First-principles data

| formula | symmetry | functional | volume [Å³/atom] |
|---|---|---|---|
| Y4Ca2SO7 | R3m | r2SCAN-L | 17 |